compound & symmetry & method & remark & direct absorption onset at α = 1 μm⁻¹ [eV] & calculated absorption threshold measured from the band-gap energy [eV] & direct absorption onset at α = 10 μm⁻¹ [eV] & α_dir(589 nm) [per μm] & ideal PCE at 0.5 μm absorber thickness (direct transitions only) [%] \\
\hline
SrGeO3 & P212121 & r²SCAN shifted to the HSE06 gap & - & 5.47 & 0.05 & 6.25 & 0.00 & 0.0 \\
C13H24N2O & P2/c & r²SCAN+rVV10 shifted to the HSE06 gap & - & 6.79 & 0.62 & 7.00 & 0.00 & 0.0 \\
RbPuF5 & C2/c & r²SCAN shifted to the HSE06 gap & - & 3.85 & 0.09 & 7.44 & 0.00 & 0.1 \\
DySm2Cs3Se6 & C2/m & r²SCAN+rVV10 shifted to the HSE06 gap & 4f levels left out & 3.21 & 0.66 & 3.31 & 0.00 & 2.2 \\
ThCs2O3 & C2/m & r²SCAN shifted to the HSE06 gap & - & 4.73 & 0.35 & 5.73 & 0.00 & 0.0 \\
Ba2PoF8 & Imm2 & r²SCAN shifted to the HSE06 gap & - & 6.61 & 0.23 & 6.63 & 0.00 & 0.0 \\
SrH4S3 & Pmc21 & r²SCAN+rVV10 shifted to the HSE06 gap & - & 5.17 & 0.22 & 5.38 & 0.00 & 0.0 \\
GeVB2O6 & R-3 & r²SCAN+U shifted to the HSE06 gap & - & 3.58 & 0.38 & 6.81 & 0.00 & 1.0 \\
AlCaSr2O4F & Fmmm & r²SCAN shifted to the HSE06 gap & - & 6.64 & 0.54 & 7.26 & 0.00 & 0.0 \\
VAgTeO5 & P21/c & r²SCAN shifted to the HSE06 gap & - & 3.98 & 0.15 & 4.15 & 0.00 & 0.0 \\
TlH2Br3 & C2/c & r²SCAN+rVV10 shifted to the HSE06 gap & - & 4.78 & 0.09 & 4.99 & 0.00 & 0.0 \\
C12H18Cl3NO2Si2Ti & P-1 & r²SCAN+rVV10 shifted to the HSE06 gap & - & 3.10 & 0.10 & 4.15 & 0.00 & 2.7 \\
C10H18F6N4Si & P21/c & r²SCAN+rVV10 shifted to the HSE06 gap & - & 5.88 & 0.06 & 5.94 & 0.00 & 0.0 \\
GdRbP4O12 & P21/c & r²SCAN shifted to the HSE06 gap & - & 7.51 & 0.01 & 9.26 & 0.00 & 0.0 \\
C4H8CuN2O4 & P21/c & r²SCAN+rVV10 shifted to the HSE06 gap & - & 4.16 & 0.12 & 5.51 & 0.00 & 0.0 \\
C13H12ClCuN9S & Cmc21 & r²SCAN+rVV10 shifted to the HSE06 gap & - & 3.36 & 0.26 & 4.95 & 0.00 & 1.2 \\
C9H9Cl2N3O3S & P-1 & r²SCAN+rVV10 shifted to the HSE06 gap & - & 5.03 & 0.03 & 5.05 & 0.00 & 0.0 \\
BaAt2·2H2O & C2/c & r²SCAN shifted to the HSE06 gap + spin-orbit coupling & - & 2.98 & 0.15 & 4.03 & 0.00 & 4.8 \\
ordered BPNBr2Cl3 & Cmce & r²SCAN+rVV10 shifted to the HSE06 gap & - & 4.54 & 0.09 & 4.74 & 0.00 & 0.0 \\
NiGdRbO3 & Cmcm & r²SCAN+U shifted to the HSE06 gap & - & 3.55 & 0.07 & 5.32 & 0.00 & 1.0 \\
Li5PS4F2 & Amm2 & r²SCAN shifted to the HSE06 gap & - & 3.73 & 0.41 & 4.66 & 0.00 & 0.6 \\
Cs3Au2Br & Immm & r²SCAN shifted to the HSE06 gap & - & 3.23 & 0.13 & 3.43 & 0.00 & 2.5 \\
C17H12MnNO4 & P-1 & r²SCAN+rVV10 shifted to the HSE06 gap & - & 3.35 & 0.01 & 3.40 & 0.00 & 1.7 \\
Mo2AgSbO8 & I-4 & r²SCAN shifted to the HSE06 gap & - & 3.26 & 0.50 & 3.38 & 0.00 & 2.0 \\